Within r2SCAN, a (10-10) film of nickel monogermanide (NiGe) (approximately 10 Å thick, with Co on the outermost Ni sites) is found to have a calculated electronic band gap of 0.0 eV. Within optPBE-vdW, a F-for-O substitution (F_O) in Ti6NO in R-3, rhombohedral (1 out of 4) is found to have a mean density of states in a window of roughly ±0.4 eV centred on EF of 0.774 states/eV per atom. Within BEEF-vdW, η-AuSn4 in Ccce, orthorhombic is found to have a mean density of states in a window of roughly ±0.4 eV centred on EF of 0.449 states/eV per atom. Within LDA, the (110) surface plane of RuRhAlSi (ruthenium rhodium aluminum silicide) in F-43m, cubic (6.2 Å thick layer) is found to have an electron work function of 5.1 eV.